ordered La2Ni3PtSi0.5Ge3.5 (space group I-42m) / HSE / computed band-gap energy 0.0 eV
Hg4STe3 (space group P3m1) / Stillinger-Weber (force field) / bulk modulus 47 GPa
ordered Rb0.25K0.75I (space group Cmmm) / GGA-PBEsol / computed minimum direct band gap 3.825 eV
NaScRuH6 (sodium scandium ruthenium hydride) (space group F-43m), using the NaLaRuH6 cell parameters / GGA-PBEsol / electron effective mass m* 1.01 m_e